DFT-LDA predicts that manganese at a Σ3 (112)[1-10] symmetrical tilt grain boundary in face-centered cubic rhodium (substitutional solute on the Rh site, 2.83 atoms nm⁻²) (remark: the solute's site lies off the boundary plane) has a m_Mn, magnetic moment of the Mn solute of 2.77 μB. GGA-PBEsol gives Mn substituting for Cu at the Σ5 (310)[001] symmetric tilt grain boundary in θ-CuAl2 (with 1.1 solute atoms per square nanometre) (remark: may include another fault beside the boundary; the solute's site lies off the boundary plane; the functionals differ on the solute's moment) a m_Mn, magnetic moment of the Mn solute of 1.67 μB.